Calculated properties

crystal; space group; case; functional; remark; result; measured
tetragonal zinc antimonite (ZnSb2O4); No. 135; -; HSE; -; computed E_gap 3.70 eV; -
orthorhombic Ag2BaP4; No. 70; -; r2SCAN+rVV10; -; "mass per unit volume 5.25 g/cc; E_hull (compound itself excluded from the hull) 37 meV atom⁻¹; cohesive energy (E_coh) 3.71 eV atom⁻¹; Fermi-level density of states 0.08 per eV per atom"; -
MoO3; P63; -; HSE; -; total magnetic moment per atom 0.00 Bohr magnetons per atom; -
CsFeAl2F9; C2/c; -; r²SCAN; the magnetic order is undecided; "largest site-resolved magnetic moment 3.42 μB; μ0M 0.00 T; magnetic energy difference ΔE = E_other − EFM (lowest-energy other order) 0.0 meV per magnetic atom"; -
LiZnCr(PO4)2; P3; -; r2SCAN+U; -; mass per unit volume 3.57 g/cc; -
orthorhombic AgBiHg2O12Ti4; No. 71; -; a fit to the RPA's screening (on r2SCAN's bands); -; screening wave vector 1.44 Å⁻¹; -
trigonal Li2S9Zr7; No. 162; -; r²SCAN; -; "mass per unit volume 4.90 g/cc; E_hull (compound itself excluded from the hull) 139 meV atom⁻¹; cohesive energy (E_coh) 5.53 eV atom⁻¹; Fermi-level density of states 0.31 per eV per atom"; -
rhombohedral BaSb2Sn2; No. 166; element: Sn; r²SCAN; -; "span of ¹¹⁹Sn chemical isomer shifts among the tin sites 0.00 mm/s; ΔEQ(¹¹⁹Sn) 0.32 mm/s"; -
monoclinic Cd3MgSb4; No. 7; temperature: 600, bands: hse06, carriers: holes, doping: 19; AMSET without the carriers' screening of phonons (r2SCAN's bands fitted to HSE06's, with spin-orbit coupling); -; "Seebeck coefficient calculated with AMSET at 600 K and a hole concentration of 10¹⁹ cm⁻³ 253 uV/K; peak thermoelectric power factor (PF) for holes calculated with AMSET at 600 K 15.6 μW/(cm K²); (S²σ)_max for hole doping along the highest-PF axis (AMSET, T = 600 K) 18.6 μW/(cm K²); ratio of the maximum p-type power factor along the best axis to the worst-axis power factor at the same carrier concentration (AMSET, 600 K) 1.3; figure of merit zT at 600 K and optimal hole doping, using an assumed value of κl 0.49"; -
orthorhombic lutetium tungstate (Lu2W3O12); No. 60; -; r2SCANh; -; total magnetic moment per atom 0.00 Bohr magnetons per atom; -
tetragonal Rh2Te; No. 139; spin-orbit: if heavy; Eliashberg theory (on r2SCAN's linear response, with PBEsol's spin-orbit correction); -; "superconducting Tc within the isotropic approximation to Eliashberg theory 0.1 K; anisotropic Eliashberg Tc (r2SCAN, with any spin-orbit correction) 2.0 K; electron-phonon coupling constant λ 0.39; logarithmic average phonon frequency ω_log in r2SCAN, including any spin-orbit correction 9.2 meV; Sommerfeld constant from r2SCAN with any spin-orbit coupling correction included 4.45 mJ/(mol K²); defect-free London length λL calculated with r2SCAN, including the spin-orbit correction if any 50 nm"; Rh2Te (phase not stated): superconducting temperature 0.49 K
orthorhombic C2Pr2Re; No. 62; -; r²SCAN; -; "mass per unit volume 8.71 g/cc; E_hull (compound itself excluded from the hull) -44 meV atom⁻¹; Fermi-level density of states 0.37 per eV per atom"; -